Computed values

* Al₆As₅Sb (P3m1): r²SCAN calculated density 3.808 g/cm^3, avg. NN distance rNN 2.479 Å, lattice parameter a 4.062 Å, ⟨d⟩ from the Al site to its 4 NNs 2.497 Å
* OsLaH₆ (R3̄m), on the lattice of ThOsH6: r²SCAN (remark: doubtful: the result may have an error that comes from the set-up or the analysis) maximum spin magnetic moment on a single atom 0.430 Bohr magnetons